SevenNet-l3i5 (machine-learned potential) gives cubic Ta<sub>4</sub>AlTe<sub>8</sub> in F-43m an isotropic shear modulus μ (Hill approximation) of 24.15 GPa, an E<sub>VRH</sub> of 63.76 GPa, a c<sub>11</sub> of 91.45 GPa, a c<sub>12</sub> of 42.76 GPa and a c<sub>44</sub> of 24.03 GPa.
GGA-PBE gives tetragonal SnZnSe<sub>2</sub> in P4/mmm (remark: without LO-TO splitting) a highest-frequency Γ mode without LO–TO splitting of 126 1/cm.
GGA-PBEsol gives trigonal ordered Ga<sub>0.5</sub>Al<sub>0.5</sub>BN<sub>2</sub> in P3m1 a total (electronic + ionic) dielectric constant of 10.5.
GGA-PBEsol predicts that Cr4CN3 in Cmmm has a theoretical density of 6.535 g cm⁻³, a ⟨d<sub>NN</sub>⟩ of 2.006 Å, a unit-cell parameter a of 5.735 Å, a b-axis lattice constant of 8.101 Å, a unit-cell parameter c of 2.866 Å and an average Cr-site bond length (6 nearest neighbors) of 2.027 Å.
SevenNet-l3i5 (machine-learned potential) gives monoclinic Sr<sub>2</sub>MgB<sub>2</sub>O<sub>6</sub> in C2/m (remark: without LO-TO splitting) a highest-frequency Γ mode without LO–TO splitting of 1218 1/cm.
mBJ gives InGaO3 in Cm (remark: doubtful) a hole conductivity effective mass (directional harmonic mean) of 3.640 m_e.
r²SCAN+D3(BJ) predicts that monoclinic ordered W<sub>0.25</sub>Mo<sub>0.75</sub>Se<sub>0.25</sub>Te<sub>1.75</sub> in Pm has a theoretical band-gap energy of 0.00 eV.
PBE+U predicts that tetragonal Ba<sub>4</sub>Ni<sub>6</sub>WO<sub>16</sub> in I-4m2 has a largest local spin magnetic moment μ<sub>spin</sub> of 2.040 μ_B.
GGA-PBEsol predicts that trigonal TiMo<sub>2</sub>SiC<sub>4</sub> in P3m1 (P3m1-type order, 20% pairs of dissimilar atoms) has a theoretical band-gap energy of 0.00 eV.
GGA-PBE gives Ga2Al3P2As3 in Imm2 (-1% biaxial strain in the (100) plane) a theoretical direct band gap of 1.371 eV.
Stillinger-Weber (force field) predicts that monoclinic ordered HgS<sub>0.5</sub>Se<sub>0.5</sub> in Cm has a volume per atom of 26.6 Å3/atom.
r²SCAN+rVV10 gives tetragonal Nb<sub>2</sub>W<sub>2</sub>CN in P4mm a theoretical band-gap energy of 0.00 eV.
PET-OMat-S (machine-learned potential) gives orthorhombic ordered PdGe<sub>0.5</sub>Si<sub>0.5</sub> in Pmn2<sub>1</sub> (remark: without LO-TO splitting) a highest-frequency Γ mode without LO–TO splitting of 348 1/cm.
GGA-PBE gives trigonal InAl<sub>2</sub>P<sub>3</sub> in P3m1 (uniaxial strain ε = -1% along [1-100]) a unit-cell parameter a of 3.969 Å, a unit-cell parameter c of 9.824 Å, a theoretical density of 3.221 g cm⁻³, a ⟨d<sub>NN</sub>⟩ of 2.404 Å, a shortest Al–neighbor distance in the first coordination shell of 2.366 Å and a longest Al–X distance (X = first-shell neighbor) of 2.422 Å.
PET-OMat-S (machine-learned potential) gives CdZn5S5Se in P3m1 (+1.6% biaxial strain in the (10-10) plane) a total energy per atom referenced to zero strain of 3.923 meV/atom and an average in-plane stress (tensile positive) of 1.792 GPa.
rSCAN predicts that LiNbO3 in C2/m (remark: doubtful: it includes the strain energy of another functional's geometry) has a total-energy difference E − E_R-3c of 27.33 meV/atom.